DFT results

At the transition-state theory on ωB97M-V//r²SCAN+rVV10 level, the reaction O-H* + AlCl3 → O-AlCl2* + HCl on amorphous SiO2 with 4.1 OH/nm² (in-plane cell area 1.45 nm², pressure of the gas 10 Pa) (remark: r2SCAN+rVV10 missed its lab check on sticking probabilities; one patch of a glass that a learned potential made; the adsorbed and transition states count from slightly different forms of the surface; the slab has a lower form) shows an Arrhenius activation energy of the surface reaction starting from the adsorbed state at 250 °C of 0.65 eV and a log k (base 10, k in s⁻¹) for the surface reaction from the adsorbed state at 250 °C of 5.5.

According to transition-state theory on r²SCAN+rVV10, the reaction Ru(chd)(CO)3 → RuC9H8O3(NH2)* (in which the surface's Si-N bond parts, with what it took from the surface in brackets; Ru(chd)(CO)3 = tricarbonyl(1,3-cyclohexadiene)ruthenium) at a full inhibitor layer of acetic acid (bound by AcOH + NH2* → C2H3O2* + NH3; 4.3 per nm²), less one molecule per cell, on amorphous Si3N4 with 4.3 NH2 and 4.3 NH per nm² (1.16 nm² cell, gas at 10 Pa) (remark: not checked against measurements; its edge-sharing tetrahedra may be unusually reactive; one patch of a glass that a learned potential made; the slab has a lower form; with estimated vibrations) has an Arrhenius activation energy of the surface reaction starting from the adsorbed state at 250 °C of 1.37 eV, a log10 of the prefactor of the reaction from the adsorbed state in s⁻¹ at 250 °C of 10.9, a log k (base 10, k in s⁻¹) for the surface reaction from the adsorbed state at 250 °C of -2.3, a log10 of the back-reaction rate constant in s⁻¹ at 250 °C of -1.8 and a log10 of forward reaction events per site per second at 250 °C, disregarding the reverse reaction of -9.6.

At the transition-state theory on rev-vdW-DF2//r²SCAN+rVV10 level, the reaction O-H* + MoCl5 → O-MoCl4* + HCl at a full inhibitor layer of 3-hexyne (bound by hexyne + H* → C6H11*; 2.5 per nm²) on amorphous HfO2 with 6.7 OH per nm² (1.19 nm² cell, gas at 10 Pa) (remark: not checked against measurements; an unconfirmed saddle; one patch of a glass that a learned potential made; the adsorbed precursor is ionized, so this holds only at about one per cell; with estimated vibrations) shows an Arrhenius activation energy of the surface reaction starting from the adsorbed state at 400 °C of 0.90 eV and a log k (base 10, k in s⁻¹) for the surface reaction from the adsorbed state at 400 °C of 5.1.

At the transition-state theory on rev-vdW-DF2//r²SCAN+rVV10 level, the reaction RuCp2 → C10H9Ru* + H* (by C-H scission; RuCp2 = bis(cyclopentadienyl)ruthenium) at a full inhibitor layer of acetic acid (bound by AcOH → C2H3O2* + ½ H2; 7.6 per nm²), less one molecule per cell, on bare Ru(0001) (1.57 nm² cell, gas at 10 Pa) (remark: not checked against measurements; with estimated vibrations) shows an Arrhenius activation energy of the surface reaction starting from the adsorbed state at 250 °C of 2.74 eV, a log k (base 10, k in s⁻¹) for the surface reaction from the adsorbed state at 250 °C of -14.3, a log10 of the back-reaction rate constant in s⁻¹ at 250 °C of 11.7 and a log10 of the reaction probability per surface collision at 250 °C of -27.8.